Calculated properties

Crystal & Symmetry & Case & Method & Remark & Formation energy [eV] \\
\hline
orthorhombic MgZnO$_2$ & Pmc2$_1$ & neutral interstitial H atom, relative to the pure elements, supercell of 32 atoms & HSE06 & doubtful: it includes the strain energy of another functional's geometry & 2.19 \\
monoclinic YSc$_2$InN$_4$ & C2/m & neutral N-site vacancy (next to 1 In, 4 Sc and 1 Y), relative to the pure elements, supercell of 32 atoms & BLYP & doubtful: it includes the strain energy of another functional's geometry & 2.66 \\
tetragonal VAu$_3$ & I4/mmm & neutral Au-on-vanadium antisite, 32-atom supercell, Au-rich conditions & r2SCAN-L & doubtful: it includes the strain energy of another functional's geometry & 0.18 \\
GaAl3P3As & Amm2 & neutral Ga-on-Al antisite (next to 1 As and 3 P), 32-atom cell, from the pure elements & PBEsol & - & 0.33 \\
trigonal Ti$_2$TaW$_2$N$_5$ & P3m1 & neutral W-on-Ti antisite (site 1 of 2), relative to the pure elements, supercell of 40 atoms & r2SCAN+D3(BJ) & - & 2.24 \\
cubic Mn$_7$Fe & Fm-3m & neutral Mn-site vacancy (next to 12 Mn), 32-atom supercell, Fe-rich conditions & r2SCAN & doubtful & 1.53 \\
trigonal Hf$_3$PdNiAuAl$_3$ & P3 & neutral Au-on-Al antisite, relative to the pure elements, supercell of 27 atoms & r2SCAN+SOC & doubtful: it includes the strain energy of another functional's geometry & 0.39 \\
tetragonal ScAgCr$_2$O$_8$ & I-4m2 & neutral Cr-site vacancy (site 1 of 2), relative to the pure elements, supercell of 36 atoms & HSE06 & - & 8.74 \\
MgPtTe & F-43m & neutral Mg-on-Pt antisite, 24-atom cell, from the pure elements & PET-OMAD-S (machine-learned potential) & - & 1.60 \\
AgCuS6 & P-1 & neutral S vacancy (next to 2 Cu and 1 S), 32-atom cell, from the pure elements & rVV10 & - & 0.65 \\
monoclinic Ag$_5$Al$_7$ & Pm & neutral Ag-site vacancy (site 2 of 5), 24-atom supercell, Al-rich conditions & PBEsol & - & 0.63 \\
GeRhTe$_3$ & - & neutral Rh-site vacancy in a sheet, relative to the pure elements, supercell of 30 atoms & PBEsol & doubtful: a missing or small moment may come from starting with too little spin, or none & 2.76 \\
monoclinic NaTlCdTe$_2$ & C2/m & neutral interstitial Li atom, relative to the pure elements, supercell of 30 atoms & r2SCAN & doubtful & -0.05 \\
monoclinic MnBiS$_2$Br & C2/m & neutral Mn-site vacancy (next to 4 Br and 2 S), relative to the pure elements, supercell of 30 atoms & PBEsol & not the ground state & 0.76 \\
tetragonal CsRbMg$_2$Sb$_2$ & P4mm & neutral Mg-site vacancy, relative to the pure elements, supercell of 24 atoms & SevenNet-0+D3(BJ) (machine-learned potential) & - & 1.52 \\
rhombohedral La$_8$Ge$_3$Se$_5$ & R-3m & neutral Ge-site vacancy, relative to the pure elements, supercell of 32 atoms & r2SCAN & - & 2.89 \\
cubic NbCo$_4$Ni & F-43m & neutral Ni-on-Co antisite, relative to the pure elements, supercell of 24 atoms & PBEsol & - & -0.14 \\
CoPt6Sn & P4/mmm & neutral Co-on-Sn antisite, 32-atom cell, from the pure elements & r2SCAN & - & 1.15 \\
monoclinic In$_5$P$_2$As$_2$Sb & Cm & neutral interstitial H atom, relative to the pure elements, supercell of 30 atoms & PBEsol & - & 1.29 \\
monoclinic K$_2$AgVS$_4$ & C2/c & neutral vanadium-on-Ag antisite, relative to the pure elements, supercell of 32 atoms & LDA & doubtful: it includes the strain energy of another functional's geometry & -1.27 \\
Ge7Si5 & Pm & neutral Ge vacancy (site 5 of 7), 24-atom cell, Ge-rich & r2SCAN & - & 3.26 \\
WMoS$_2$Te$_2$ & - & neutral W-site vacancy in a sheet, relative to the pure elements, supercell of 36 atoms & PET-OMat-S (machine-learned potential) & - & 3.39 \\
hexagonal Nb$_4$ZnAlC$_2$ & P-6m2 & neutral Nb-site vacancy (site 1 of 2), relative to the pure elements, supercell of 32 atoms & r2SCAN+SOC & - & 3.94 \\
monoclinic GaSi$_3$C$_3$N & Pm & neutral Ga-site vacancy, relative to the pure elements, supercell of 32 atoms & TM & doubtful: it includes the strain energy of another functional's geometry & 5.71 \\
CaMg4Ag2 & P42/mnm & neutral Mg vacancy, 28-atom cell, from the pure elements & HSE06 & doubtful: it includes the strain energy of another functional's geometry & 1.17 \\
triclinic BaMg$_{11}$Zn & P-1 & neutral Zn-on-Mg antisite (next to 2 Ba, 9 Mg and 1 Zn), relative to the pure elements, supercell of 26 atoms & PBEsol & - & 0.01 \\
AgCu2VSe4 & P-42m & neutral Ag-on-V antisite, 32-atom cell, from the pure elements & PBEsol & doubtful & 4.53 \\
tetragonal SrCo$_2$Ga$_2$ & I4/mmm & neutral Ga-site vacancy, relative to the pure elements, supercell of 25 atoms & PBEsol & - & 2.24 \\
orthorhombic Rb$_2$AsP$_2$ & Fmmm & neutral P-on-As antisite, relative to the pure elements, supercell of 50 atoms & MS-PBEl & doubtful: it includes the strain energy of another functional's geometry & -0.17 \\
trigonal Hf$_3$S$_4$Te$_2$ & P-3m1 & neutral interstitial H atom, relative to the pure elements, supercell of 36 atoms & LDA & doubtful: it includes the strain energy of another functional's geometry & 0.52 \\
SrZn3Ga2 & P6/mmm & neutral Sr vacancy, 36-atom cell, from the pure elements & HSE06 & doubtful: it includes the strain energy of another functional's geometry & 1.95 \\
rhombohedral Mg$_4$Pd$_3$Au & R-3m & neutral Mg-site vacancy (14-fold site), relative to the pure elements, supercell of 32 atoms & r2SCAN+SOC & doubtful: it includes the strain energy of another functional's geometry & 2.40 \\